crystal & symmetry & system & method & remark & result \\
\hline
monoclinic Pd7In3 & #12 & - & vdW-DF-C09 & - & DOS near EF (about ±0.4 eV) 0.340 states/eV per atom \\
TaSn3SSe7 & P3m1 & Te substituting for S, 1 in 4 & LDA & - & DOS near EF (about ±0.4 eV) 0.218 states/eV per atom \\
orthorhombic Ca2Ag5Zn5 & #47 & Y substitutional on Ca (Y_Ca) (next to 10 Ag and 8 Zn), 1 of 4 replaced & GGA-PBEsol & - & DOS near EF (about ±0.4 eV) 0.450 states/eV per atom \\
triclinic SrAu3Si2 & #2 & Al substitutional on Si (Al_Si) (6-fold site), 1 of 8 replaced & r²SCAN & - & DOS near EF (about ±0.4 eV) 0.344 states/eV per atom \\
HfTi5N5 & C2/m & Nb substituting for Hf, 1 in 4 & GGA-PBEsol & - & DOS near EF (about ±0.4 eV) 0.469 states/eV per atom \\
tetragonal TmFe4Si2 & #136 & - & GGA-PBEsol & - & DOS near EF (about ±0.4 eV) 1.693 states/eV per atom; near-EF spin polarization -53.70 %; highest spin magnetic moment among all atomic sites 1.453 μ_B \\
Y8CSe3S4 & R-3m & La substituting for Y (next to 3 S and 3 Se), 1 in 16 & rev-vdW-DF2 & - & DOS near EF (about ±0.4 eV) 0.348 states/eV per atom \\
hexagonal CaZn2 & #194 & neutral vacancy on the Zn sublattice (V_Zn) (6-fold site), cell size N_atoms = 36 & vdW-DF3-opt1 & - & DOS near EF (about ±0.4 eV) 0.500 states/eV per atom \\
trigonal W2Mo4C5Si & #156 & - & r²SCAN & - & DOS near EF (about ±0.4 eV) 0.321 states/eV per atom \\
hexagonal HfTaB4 & #191 & - & LDA & - & DOS near EF (about ±0.4 eV) 0.230 states/eV per atom \\
Sn2Ge3C & Cm & neutral Ge vacancy (next to 1 C), 30-atom cell & r²SCAN & doubtful: the average over energy may be far from the value at the Fermi level itself, and can even change the other way & DOS near EF (about ±0.4 eV) 0.199 states/eV per atom \\
tetragonal Sc4BBi2 & #139 & Sn substitutional on Bi (Sn_Bi), 1 of 10 replaced & GGA-PBEsol & - & DOS near EF (about ±0.4 eV) 0.583 states/eV per atom \\
rock-salt HfC & - & Ru substitutional on Hf (Ru_Hf), 1 of 16 replaced & SOGGA & - & DOS near EF (about ±0.4 eV) 0.296 states/eV per atom \\
tetragonal VPd9Sn2 & #123 & In substitutional on Sn (In_Sn), 1 of 4 replaced & HSE06 & - & DOS near EF (about ±0.4 eV) 0.316 states/eV per atom; near-EF spin polarization 6.22 %; highest spin magnetic moment among all atomic sites 1.983 μ_B \\
cubic NiSi2 & #225 & W substitutional on Ni (W_Ni), 1 of 16 replaced & GGA-PBEsol & doubtful & DOS near EF (about ±0.4 eV) 0.315 states/eV per atom \\
trigonal ZrTa3Al2C2 & #156 & neutral Al self-interstitial (Al_i), cell size N_atoms = 32 & LDA & - & DOS near EF (about ±0.4 eV) 0.308 states/eV per atom \\
orthorhombic HfZr5FeAs2 & #38 & - & GGA-PBEsol & - & DOS near EF (about ±0.4 eV) 0.865 states/eV per atom; GH 66.55 GPa; polycrystalline Young's modulus (Hill) 171.8 GPa; maximum zone-centre vibrational frequency of the computational cell 231.1 cm-1; ΔH_mix relative to Zr6FeAs2 (P-62m) and Hf6FeAs2 (P-62m) 12.27 meV per atom; Poisson's ratio νH in the Hill approximation 0.290 \\
ZrNiSi & Imm2 & neutral Zr interstitial, 24-atom cell & r²SCAN & - & DOS near EF (about ±0.4 eV) 0.500 states/eV per atom \\
cubic MnRuNiAl & #216 & neutral Ni-on-Mn antisite defect (Ni_Mn), cell size N_atoms = 32 & GGA-PBEsol & - & DOS near EF (about ±0.4 eV) 0.817 states/eV per atom; near-EF spin polarization 44.62 %; total spin magnetic moment of the cell 27.23 μ_B; highest spin magnetic moment among all atomic sites 3.096 μ_B \\
orthorhombic Hf2ZrNbN4 & #25 & neutral Nb-on-Zr antisite defect (Nb_Zr), cell size N_atoms = 32 & HSE06 & - & DOS near EF (about ±0.4 eV) 0.265 states/eV per atom \\
tetragonal Zr3Se & #82 & - & r2SCAN+D3(BJ) & - & DOS near EF (about ±0.4 eV) 0.730 states/eV per atom \\
B2 PdAl & Pm-3m & Ni substituting for Pd, 1 in 16 & MS0 & - & DOS near EF (about ±0.4 eV) 0.333 states/eV per atom \\
cubic Pd3TlH & #221 & Ge substitutional on Tl (Ge_Tl), 1 of 7 replaced & rMS-RPBEl & doubtful: the average over energy may be far from the value at the Fermi level itself, and can even change the other way & DOS near EF (about ±0.4 eV) 0.142 states/eV per atom \\
A15 Nb3Au & - & Zn substitutional on Nb (Zn_Nb), 1 of 24 replaced & GGA-PBEsol & - & DOS near EF (about ±0.4 eV) 1.055 states/eV per atom \\